Calculated properties

A substitutional Ir impurity at the Hf site in t-hafnium(IV) oxide was studied in r²SCAN (remark: the spin is unsure), where its number of unpaired electrons in the -1 charge state equals 0.0 and its number of unpaired electrons in the -3 charge state equals 0.0.
Within r²SCAN, a Ti interstitial defect in InAlP2 (P-4m2, No. 115) (remark: the spin is unsure; a lower state may be missing) is found to have a number of unpaired electrons in the +4 charge state of 0.0, a number of unpaired electrons in the +3 charge state of 1, a number of unpaired electrons in the +2 charge state of 2, a number of unpaired electrons in the +1 charge state of 3, a number of unpaired electrons in the 0 charge state of 4 and a local magnetic moment on the Ti atom in charge state +3, within its PAW sphere of 0.59 μB.
A substitutional Rh impurity at the Zn site in Zn4SeS3 (P-43m, No. 215) (an ordered alloy) was studied in r²SCAN (remark: the spin is unsure), where its number of unpaired electrons in the +2 charge state equals 1, its number of unpaired electrons in the 0 charge state equals 3, its number of unpaired electrons in the -1 charge state equals 2, its local magnetic moment on the Rh atom in charge state +2, within its PAW sphere equals 0.53 μB, its local magnetic moment on the Rh atom in charge state 0, within its PAW sphere equals 1.90 μB and its local magnetic moment on the Rh atom in charge state -1, within its PAW sphere equals 1.41 μB.